Calculated properties

Ba4SrLa3Te8 in R-3m | r2SCAN+rVV10 | bare plasma frequency ω_pl: 3.16 eV | Fermi velocity v_F (rms): 6.09 ×10⁵ m/s | ρ_0 × λ: 30.7 ×10⁻¹⁶ Ω m² | minimum plasma frequency: 3.15 eV | maximum Drude plasma frequency: 3.16 eV | figure of merit ρλ along the optimal transport axis: 30.7 ×10⁻¹⁶ Ω m²
Hf3RhN in Cmcm | DFT (r2SCAN) | bare plasma frequency ω_pl: 3.01 eV | Fermi velocity v_F (rms): 3.58 ×10⁵ m/s | ρ_0 × λ: 20.5 ×10⁻¹⁶ Ω m² | minimum plasma frequency: 2.23 eV | maximum Drude plasma frequency: 3.71 eV | figure of merit ρλ along the optimal transport axis: 13.8 ×10⁻¹⁶ Ω m²
LaPd3O4 in Pm-3n | DFT (r2SCAN) | bare plasma frequency ω_pl: 2.37 eV | Fermi velocity v_F (rms): 2.59 ×10⁵ m/s | ρ_0 × λ: 24.6 ×10⁻¹⁶ Ω m²
Ce2EuS2F4 in I4/mmm | DFT (r2SCAN) | bare plasma frequency ω_pl: 0.78 eV | Fermi velocity v_F (rms): 0.71 ×10⁵ m/s | ρ_0 × λ: 109 ×10⁻¹⁶ Ω m² | minimum plasma frequency: 0.21 eV | maximum Drude plasma frequency: 0.94 eV | figure of merit ρλ along the optimal transport axis: 75.9 ×10⁻¹⁶ Ω m²
In8SnBi2 in Immm | DFT (r2SCAN) | bare plasma frequency ω_pl: 5.51 eV | Fermi velocity v_F (rms): 9.09 ×10⁵ m/s | ρ_0 × λ: 15.5 ×10⁻¹⁶ Ω m² | minimum plasma frequency: 4.99 eV | maximum Drude plasma frequency: 5.95 eV | figure of merit ρλ along the optimal transport axis: 13.2 ×10⁻¹⁶ Ω m²
Sr2Fe2Ge2N in C2/m | DFT (r2SCAN) | bare plasma frequency ω_pl: 1.33 eV | Fermi velocity v_F (rms): 2.29 ×10⁵ m/s | ρ_0 × λ: 73.7 ×10⁻¹⁶ Ω m² | minimum plasma frequency: 0.69 eV | maximum Drude plasma frequency: 1.92 eV | figure of merit ρλ along the optimal transport axis: 41.6 ×10⁻¹⁶ Ω m²
LaC in C2/m | r2SCAN+rVV10 | bare plasma frequency ω_pl: 2.99 eV | Fermi velocity v_F (rms): 4.08 ×10⁵ m/s | ρ_0 × λ: 23.8 ×10⁻¹⁶ Ω m² | minimum plasma frequency: 2.50 eV | maximum Drude plasma frequency: 3.58 eV | figure of merit ρλ along the optimal transport axis: 18.1 ×10⁻¹⁶ Ω m²
AuCu3-type ScIn3 in Pm-3m | DFT (r2SCAN) | bare plasma frequency ω_pl: 6.17 eV | Fermi velocity v_F (rms): 7.92 ×10⁵ m/s | ρ_0 × λ: 11.4 ×10⁻¹⁶ Ω m²
HoPdSn in Pnma | DFT (r2SCAN) | bare plasma frequency ω_pl: 3.85 eV | Fermi velocity v_F (rms): 5.46 ×10⁵ m/s | ρ_0 × λ: 19.0 ×10⁻¹⁶ Ω m² | minimum plasma frequency: 3.51 eV | maximum Drude plasma frequency: 4.34 eV | figure of merit ρλ along the optimal transport axis: 14.7 ×10⁻¹⁶ Ω m²
Ca2Rh2ZnSn3 in Cm | DFT (r2SCAN) | bare plasma frequency ω_pl: 4.09 eV | Fermi velocity v_F (rms): 5.69 ×10⁵ m/s | ρ_0 × λ: 17.3 ×10⁻¹⁶ Ω m² | minimum plasma frequency: 3.47 eV | maximum Drude plasma frequency: 4.86 eV | figure of merit ρλ along the optimal transport axis: 12.2 ×10⁻¹⁶ Ω m²
NaAgCl5 in C2/c | r2SCAN+rVV10 | bare plasma frequency ω_pl: 1.42 eV | Fermi velocity v_F (rms): 4.54 ×10⁵ m/s | ρ_0 × λ: 120 ×10⁻¹⁶ Ω m² | minimum plasma frequency: 0.21 eV | maximum Drude plasma frequency: 2.39 eV | figure of merit ρλ along the optimal transport axis: 44.0 ×10⁻¹⁶ Ω m²
Ba2GaSi in Amm2 | DFT (r2SCAN) | bare plasma frequency ω_pl: 1.94 eV | Fermi velocity v_F (rms): 3.12 ×10⁵ m/s | ρ_0 × λ: 45.4 ×10⁻¹⁶ Ω m² | minimum plasma frequency: 0.97 eV | maximum Drude plasma frequency: 2.44 eV | figure of merit ρλ along the optimal transport axis: 31.0 ×10⁻¹⁶ Ω m²
ZrRh3Al2 in P4/mmm | DFT (r2SCAN) | bare plasma frequency ω_pl: 5.15 eV | Fermi velocity v_F (rms): 6.03 ×10⁵ m/s | ρ_0 × λ: 12.5 ×10⁻¹⁶ Ω m² | minimum plasma frequency: 4.90 eV | maximum Drude plasma frequency: 5.61 eV | figure of merit ρλ along the optimal transport axis: 11.1 ×10⁻¹⁶ Ω m²
AsTe3 in R-3m | r2SCAN+rVV10 | bare plasma frequency ω_pl: 10.40 eV | Fermi velocity v_F (rms): 15.1 ×10⁵ m/s | ρ_0 × λ: 6.98 ×10⁻¹⁶ Ω m² | minimum plasma frequency: 10.10 eV | maximum Drude plasma frequency: 10.97 eV | figure of merit ρλ along the optimal transport axis: 6.39 ×10⁻¹⁶ Ω m²
Hf2IrPt5 in Pbam | DFT (r2SCAN) | bare plasma frequency ω_pl: 3.23 eV | Fermi velocity v_F (rms): 3.96 ×10⁵ m/s | ρ_0 × λ: 22.3 ×10⁻¹⁶ Ω m² | minimum plasma frequency: 2.99 eV | maximum Drude plasma frequency: 3.52 eV | figure of merit ρλ along the optimal transport axis: 18.2 ×10⁻¹⁶ Ω m²
Ag5Zn7 in C2/m | DFT (r2SCAN) | bare plasma frequency ω_pl: 7.66 eV | Fermi velocity v_F (rms): 11.6 ×10⁵ m/s | ρ_0 × λ: 10.2 ×10⁻¹⁶ Ω m² | minimum plasma frequency: 7.49 eV | maximum Drude plasma frequency: 7.85 eV | figure of merit ρλ along the optimal transport axis: 9.24 ×10⁻¹⁶ Ω m²
Mg6PdPt2 in P-3m1 | DFT (r2SCAN) | bare plasma frequency ω_pl: 6.07 eV | Fermi velocity v_F (rms): 8.39 ×10⁵ m/s | ρ_0 × λ: 11.8 ×10⁻¹⁶ Ω m² | minimum plasma frequency: 5.55 eV | maximum Drude plasma frequency: 6.32 eV | figure of merit ρλ along the optimal transport axis: 11.0 ×10⁻¹⁶ Ω m²
SrLaIn4 in Imm2 | DFT (r2SCAN) | bare plasma frequency ω_pl: 2.80 eV | Fermi velocity v_F (rms): 3.97 ×10⁵ m/s | ρ_0 × λ: 27.5 ×10⁻¹⁶ Ω m² | minimum plasma frequency: 2.21 eV | maximum Drude plasma frequency: 3.07 eV | figure of merit ρλ along the optimal transport axis: 22.9 ×10⁻¹⁶ Ω m²
AmTiSi3O9 in P-6c2 | r2SCAN+U | bare plasma frequency ω_pl: 0.35 eV | Fermi velocity v_F (rms): 0.45 ×10⁵ m/s | ρ_0 × λ: 205 ×10⁻¹⁶ Ω m² | minimum plasma frequency: 0.24 eV | maximum Drude plasma frequency: 0.51 eV | figure of merit ρλ along the optimal transport axis: 97.6 ×10⁻¹⁶ Ω m²
Y7GaS5 in Cmcm | DFT (r2SCAN) | bare plasma frequency ω_pl: 2.62 eV | Fermi velocity v_F (rms): 3.40 ×10⁵ m/s | ρ_0 × λ: 26.3 ×10⁻¹⁶ Ω m² | minimum plasma frequency: 2.13 eV | maximum Drude plasma frequency: 2.92 eV | figure of merit ρλ along the optimal transport axis: 21.8 ×10⁻¹⁶ Ω m²
Ta2VFe5B2 in P4/mbm | DFT (r2SCAN) | bare plasma frequency ω_pl: 2.56 eV | Fermi velocity v_F (rms): 2.89 ×10⁵ m/s | ρ_0 × λ: 24.3 ×10⁻¹⁶ Ω m² | minimum plasma frequency: 1.15 eV | maximum Drude plasma frequency: 4.13 eV | figure of merit ρλ along the optimal transport axis: 9.99 ×10⁻¹⁶ Ω m²
Y8Ge5Se in I-4 | DFT (r2SCAN) | bare plasma frequency ω_pl: 1.58 eV | Fermi velocity v_F (rms): 2.05 ×10⁵ m/s | ρ_0 × λ: 42.5 ×10⁻¹⁶ Ω m² | minimum plasma frequency: 1.51 eV | maximum Drude plasma frequency: 1.71 eV | figure of merit ρλ along the optimal transport axis: 36.9 ×10⁻¹⁶ Ω m²
Y3Nb3Ru10B4 in Amm2 | DFT (r2SCAN) | bare plasma frequency ω_pl: 3.25 eV | Fermi velocity v_F (rms): 3.36 ×10⁵ m/s | ρ_0 × λ: 17.2 ×10⁻¹⁶ Ω m² | minimum plasma frequency: 2.74 eV | maximum Drude plasma frequency: 3.92 eV | figure of merit ρλ along the optimal transport axis: 11.4 ×10⁻¹⁶ Ω m²
Zn2Ga3Al6 in R-3m | DFT (r2SCAN) | bare plasma frequency ω_pl: 10.53 eV | Fermi velocity v_F (rms): 14.0 ×10⁵ m/s | ρ_0 × λ: 6.55 ×10⁻¹⁶ Ω m² | minimum plasma frequency: 10.49 eV | maximum Drude plasma frequency: 10.61 eV | figure of merit ρλ along the optimal transport axis: 6.40 ×10⁻¹⁶ Ω m²